* TaN (space group Fm-3m), free-standing 0.65 nm diameter [111] nanowire, 24 atoms per repeat, as Ta12N12: DFT (r2SCAN) fractional coordination loss 1 − ⟨Z⟩/Z_bulk of the ideal cut (neighbors within 2.64 Å) 33 %, ratio of undercoordinated to total atoms N_uc/N_tot for the ideal bulk truncation 75 %
* Al3Ru2 (space group I4/mmm), free-standing [110] nanowire (d = 1.09 nm), 30 atoms per repeat, as Al18Ru12: DFT (r2SCAN) fractional coordination loss 1 − ⟨Z⟩/Z_bulk of the ideal cut (neighbors within 3.18 Å) 25 %, ratio of undercoordinated to total atoms N_uc/N_tot for the ideal bulk truncation 77 %
* molybdenum (Mo) (space group Im-3m), free-standing [100] nanowire (d = 1.95 nm), 60 atoms per repeat: DFT (r2SCAN) fractional coordination loss 1 − ⟨Z⟩/Z_bulk of the ideal cut (neighbors within 3.28 Å) 14 %, ratio of undercoordinated to total atoms N_uc/N_tot for the ideal bulk truncation 47 %